Task: estimate the RPBE+D3 result for the K4BePAs (11-20) surface (No. 160) (5.7 Å film).
Answer: calculated band-gap energy 0.45 eV

Q: What does PBE give for Ti2VMoSi8 (C222)?
A: The calculated band-gap energy is 0.00 eV.

Experimentally, Zr (α (hcp), P63/mmc) has a mean surface energy of 1.9 J/m².
Q: What does EAM (force field) give for the alpha-zirconium (0001) surface (No. 194) (5.2 Å film)?
A: The surface formation energy is 1.52 J m-2.

Q: What does PET-OMat-S (machine-learned potential) give for CoNi3B2 (Fmm2)?
A: The bulk modulus K is 256 GPa.